Calculated properties

HSE06 run on GeS2 (P-42c) finished: calculated least direct gap = 3.93 eV, density = 1.55 g/cm³, energy above competing phases = 23 meV/atom [experimental value: GeS2 (orthorhombic, Fdd2): density 3.01 g/cm³]
HSE06 run on BaSc2O4 (C2/c) finished: calculated least direct gap = 5.60 eV
HSE06 run on Cs3Eu2F9 (P-3m1) finished: calculated least direct gap = 4.99 eV
r2SCAN+U+rVV10 run on Zn2CoF6 (P4_2/mnm) finished: calculated least direct gap = 3.53 eV
HSE06 run on silver iron sulfide (AgFeS2) (Pna2_1) finished: calculated least direct gap = 1.94 eV
r2SCAN+rVV10 run on Y2Co2Se5 (P-4m2) finished: calculated least direct gap = 0.70 eV
r2SCAN+rVV10 run on V5Se6 (P-31m) finished: calculated least direct gap = 0.24 eV
r²SCAN run on Ge3O5 (P2_1/c) finished: calculated least direct gap = 1.92 eV
HSE06 run on KBa2Nb2MoO9 (P-3m1) finished: calculated least direct gap = 1.31 eV
HSE06 run on CsNbN2 (Fd-3m) finished: calculated least direct gap = 2.61 eV, density = 4.84 g/cm³, energy above competing phases = 5 meV/atom
HSE06 run on K2GeSiB6 (R3m) finished: calculated least direct gap = 3.29 eV
HSE06 run on HgGaF5 (C2/c) finished: calculated least direct gap = 4.47 eV
HSE06 run on GeTc2O6 (P-31m) finished: calculated least direct gap = 3.12 eV, density = 6.79 g/cm³, energy above competing phases = 91 meV/atom
HSE06+D3 run on MnAuNbS4 (I222) finished: calculated least direct gap = 1.87 eV, density = 4.96 g/cm³
r2SCAN+U run on FeScTiO5 (P21/c) finished: calculated least direct gap = 2.62 eV
HSE06 run on Ag2GaAlTe4 (I-4) finished: calculated least direct gap = 1.64 eV
HSE06 run on Mg3Al3N5 (R-3m) finished: calculated least direct gap = 2.57 eV, density = 3.01 g/cm³, energy above competing phases = 106 meV/atom [experimental value: Mg3Al3N5 (hexagonal): density 3.05 g/cm³]
r2SCAN+U run on CuSi2O5 (Pmma) finished: calculated least direct gap = 3.33 eV
r2SCAN+U+rVV10 run on Fe2TeI3 (Cm) finished: calculated least direct gap = 0.81 eV
HSE06 run on ScZrO2N (Ibca) finished: calculated least direct gap = 3.93 eV
r2SCAN+U run on Sc2GaTiO5 (P2_1/m) finished: calculated least direct gap = 1.71 eV
r²SCAN run on Sc2MoO6 (P2_1/c) finished: calculated least direct gap = 2.89 eV
r2SCANh run on LiAgBeAl2S5 (P2_1) finished: calculated least direct gap = 4.15 eV, calculated band gap with spin-orbit coupling = 4.14 eV, density = 2.94 g/cm³, energy above competing phases = 46 meV/atom
r2SCANh run on Li3MoN3 (Cc) finished: calculated least direct gap = 3.45 eV, density = 3.25 g/cm³, energy above competing phases = 81 meV/atom